Simulation summary

Formula & Symmetry & Method & Atomic volume [Å³ per atom] \\
\hline
orthorhombic Al4 Pu1 & Imma & r²SCAN & 19 \\
Ca2GaBi2 & Cmc21 & r²SCAN+rVV10 & 30 \\
BaCrCuAs2 & I-4m2 & r²SCAN & 22 \\
tetragonal Hf2 Nb2 Pd1 & I4/mmm & r²SCAN & 19 \\